Calculated properties

Calculations on Al on Si's site next to Ga on Si's site in diamond cubic Si (space group Fd-3m) (charge -1, spin 1/2, about C3v symmetry, nucleus: Ga with 3 Si at 2.37 Å and 1 Al at 2.60 Å, part of the defect and with the most spin) with DD-PBE0 on HSE06 geometries (remark: the isotropic part lacks core polarization) yield an isotropic ⁶⁹Ga hyperfine coupling a of 3.50 MHz and an axial ⁶⁹Ga hyperfine coupling b (A∥ = a + 2b) of 79.7 MHz.
Calculations on the reaction Si-O + H2 → Si-H + H-O of one molecule with one Si-O bond in organosilicate glass (SiCOH) with two methyl groups to three Si (modelled as Si27C18O45H54) (at one 1.61 Å bond picked as typical, with the attacked Si bonded to 4 O, and the leaving O to 2 Si at an angle of 145° to the bond) with r2SCAN+rVV10 (remark: not checked against measurements; the glass is a bond-switching model) yield an energy of the molecule beside the bond before it reacts (relative to the free gas and the empty glass) of -0.09 eV.